DFT results

## delafossite PtCoO2(01-12)/cubic TiCoSb(110) stack
r2SCAN+rVV10 results
shortest distance across the interface: 1.89 Å
interface dipole: 1.09 eV